r2SCAN+rVV10 predicts that Cd$_{2}$PbCs$_{3}$Cl$_{9}$ (space group P$\bar{3}$m1, No. 164) has a principal component of the electric field gradient at the lead site of -0.78 ×10²¹ V/m², an EFG asymmetry parameter η at the Pb site of 0.00, a principal component of the electric field gradient at the cadmium site of 0.31 ×10²¹ V/m² and an EFG asymmetry parameter η at the Cd site of 0.00.

HSE06 gives SnMnMg$_{2}$O$_{6}$ (space group R3, No. 146) a magnitude of the largest Mn magnetic moment within atomic spheres of 2.68 μ_B.

r2SCAN predicts that Pt$_{6}$Co$_{2}$Fe (space group Fmmm, No. 69) has a computed band gap in the presence of spin-orbit coupling of 0.00 eV.

r2SCAN+rVV10 gives C$_{10}$H$_{12}$N$_{6}$O$_{2}$ (space group P2$_{1}$/c, No. 14) a number of electrons in occupied 2p states per N atom of 3.4 and a nitrogen 2p band centre (filled states only, valence band top at zero) of -4.62 eV.

r2SCAN gives Au$_{5}$AgSi (space group P4/mmm, No. 123) an absorptive part ε$_{2}$ of the interband dielectric function averaged from 800 to 2500 nm of 30.

r2SCAN predicts that PdAg$_{3}$F$_{6}$ (space group Fmmm, No. 69) has a magnetic moment of 0.00 μ_B/atom.

r2SCAN shifted to the HSE06 gap predicts that AuCuS (space group Cmcm, No. 63) has a static index of refraction (electronic only) of 2.99, an ε$_{∞}$ of 8.92, a refractive index at 589 nm of 3.48, a birefringence in the long-wavelength limit of 0.696, a birefringence at a wavelength of 589 nm of 0.927 and an optical absorption edge at 1 μm⁻¹ (direct transitions only) of 1.75 eV.

r2SCAN+rVV10 gives Pb4AtBr7 (space group P3m1) a principal component of the electric field gradient at the astatine site of 20.3 ×10²¹ V/m² and an EFG asymmetry parameter η at the At site of 0.00.

r2SCAN+U predicts that IrRhMnO$_{6}$ (space group P$\bar{3}$1c, No. 163) has a nearest-neighbour bond length d(Ir–O) of 1.95 Å, a nearest-neighbour bond length d(Rh–O) of 1.98 Å and a nearest-neighbour bond length d(Mn–O) of 2.06 Å.

r2SCAN+U shifted to the HSE06 gap predicts that CrFeRbF$_{6}$ (space group C2, No. 5) has an optical absorption edge at 1 μm⁻¹ (direct transitions only) of 4.34 eV, a computed blueshift of the absorption onset from the bandgap of 0.83 eV, an optical absorption edge at 10 μm⁻¹ (direct transitions only) of 7.77 eV, an absorption coefficient at 589 nm from direct transitions of 0.00 per μm and an ideal solar cell efficiency η (thickness L = 0.5 μm, direct absorption) of 0.0 %.

r2SCAN predicts that SnTa$_{2}$Ti (space group Cmcm, No. 63) has a number of electrons in occupied 5p states per Sn atom of 3.1 and a normalized first moment of the occupied Sn 5p projected density of states about E$_{F}$ of -2.89 eV.

r2SCAN+rVV10 predicts that C12H21NO4 (space group P1) has a C44 of 5.0 GPa, a C55 of 6.7 GPa, a C66 of 7.5 GPa, a C14 of -0.1 GPa, a C15 of 0.8 GPa and a C16 of -3.4 GPa.